{"compound": "La₂NiRh₄Sb₃", "space_group": "P4̄m2, #115", "method": "r2SCAN meta-GGA", "principal component of the electric field gradient at the lanthanum site [×10²¹ V/m²]": 1.78, "lanthanum electric field gradient (EFG) asymmetry parameter": 0.12, "magnitude of CQ(La) [MHz]": 8.85, "highest La NQR frequency [MHz]": 1.89, "principal component of the electric field gradient at the nickel site [×10²¹ V/m²]": 2.20, "nickel electric field gradient (EFG) asymmetry parameter": 0.00}
{"compound": "C3H7O5P", "space_group": "P21/c", "method": "r2SCAN+rVV10", "principal component of the electric field gradient at the phosphorus site [×10²¹ V/m²]": -4.79, "phosphorus electric field gradient (EFG) asymmetry parameter": 0.56}